| compound | system | theory | remark | energy barrier for migration along [-101] of the pair formed by Nb on an Ir site and an Ir vacancy [eV] | energy barrier for migration along [1-21] of the pair formed by Nb on an Ir site and an Ir vacancy [eV] |
|---|---|---|---|---|---|
| Nb diffusion along the Ir(111)/Ti-terminated TiN(111) coincidence interface | 16:13 surface unit cells, twist angle 13.9°, in-plane strain in TiN of 0.8% and 0.8% | r2SCAN meta-GGA | this method missed its lab check; an idealized interface; metastable, as the host can rebuild around the defect | 2.88 | 2.88 |